DFT results

amorphous Ni–Co–B alloy (56 at.% Ni, 22 at.% Co and 22 at.% B) by DFT-r2SCAN (remark: a learned potential made the glass) → density 8.340 g/cm³, mean coordination 12.0, mean bond length 2.378 Å, formation energy -0.0296 eV/atom
a-ZnAlOx (Zn:Al = 75:25) by r2SCAN with HSE06's shift (remark: a learned potential made the glass) → refractive index at 633 nm 1.908
a-Ge–Sb–Se (44 at.% Ge, 24 at.% Sb and 32 at.% Se) by r2SCAN with HSE06's shift (remark: a learned potential made the glass) → refractive index at 1550 nm 4.611
a-SiBGeOx (Si:B:Ge = 47:35:18) by r2SCAN+rVV10 (remark: a learned potential made the glass) → density 2.338 g/cm³, Young's modulus 39.8 GPa, mean coordination of the cations 3.65, mean bond length 1.573 Å, formation energy -2.58 eV/atom
amorphous Al63B37 oxynitride with 32% N by DFT-r2SCAN (remark: a learned potential made the glass) → static dielectric constant 7.45
a-SiZnSrOx (Si:Zn:Sr = 54:34:12) by r2SCAN+rVV10 (remark: a learned potential made the glass) → density 3.400 g/cm³, Young's modulus 63.7 GPa, mean coordination of the cations 4.34, mean bond length 1.919 Å, formation energy -2.65 eV/atom
a-As–Te–Se (16 at.% As, 36 at.% Te and 48 at.% Se) by DFT-r2SCAN (remark: a learned potential made the glass) → static dielectric constant 16.8
amorphous As25Ag24Se51 by r2SCAN with HSE06's shift (remark: a learned potential made the glass) → refractive index at 1550 nm 3.586
a-SiC9 (3.203 g/cc) by r2SCAN+rVV10 (remark: a learned potential made the glass) → Young's modulus 582 GPa, mean coordination 3.80, mean bond length 1.608 Å, formation energy 0.602 eV/atom, pressure 11 GPa
a-Ag–Si–Se (21 at.% Ag, 25 at.% Si and 54 at.% Se) by r2SCAN with HSE06's shift (remark: a learned potential made the glass; this method failed a lab check: Tauc gap, between like materials) → calculated Tauc gap 1.87 eV
amorphous Sn56Zn29W15 oxide by r2SCAN with HSE06's shift (remark: a learned potential made the glass) → calculated Tauc gap 3.14 eV, refractive index at 633 nm 2.063
a-SiBPOx (Si:B:P = 52:32:16) by DFT-r2SCAN (remark: a learned potential made the glass) → static dielectric constant 3.85